First-principles data

When KAlS$_2$ in I$\bar{4}$2d, No. 122 (lattice fixed to that of KAlSe$_2$) is calculated with PBEsol (remark: without LO-TO splitting), the highest zone-center phonon frequency is 393 cm⁻¹.
When lead sesquioxide (Pb$_2$O$_3$) in P2$_1$/c, No. 14 (uniaxial strain ε = +3% along [100]) is calculated with PBEsol (remark: without LO-TO splitting), the highest zone-center phonon frequency is 548 cm⁻¹.
We ran r2SCAN on SrMg$_5$P$_4$ in P$\bar{3}$m1, No. 164 (remark: without LO-TO splitting) and found that its highest zone-center phonon frequency is 359 cm⁻¹.
We ran optPBE-vdW on Cs$_2$NaCdF$_6$ in Fm$\bar{3}$m, No. 225 (4 GPa) (remark: without LO-TO splitting) and found that its highest zone-center phonon frequency is 413 cm⁻¹.
We ran PBEsol on ordered Ga$_{0.5}$Al$_{0.5}$As in Pmm2, No. 25 (remark: without LO-TO splitting) and found that its highest zone-center phonon frequency is 368 cm⁻¹.
When AuSn$_2$ in Pnnm, No. 58 (biaxially strained by +3% in the (010) plane) is calculated with PBEsol (remark: without LO-TO splitting), the highest zone-center phonon frequency is 164 cm⁻¹.
We ran HSE06 on gamma′-trinickel aluminide (biaxially strained by +1.2% in the (110) plane) (remark: without LO-TO splitting) and found that its highest zone-center phonon frequency is 329 cm⁻¹.
When ordered In$_{0.5}$Al$_{0.5}$S in C2/c, No. 15 is calculated with MACE-MPA-0 (machine-learned potential) (remark: without LO-TO splitting), the highest zone-center phonon frequency is 457 cm⁻¹.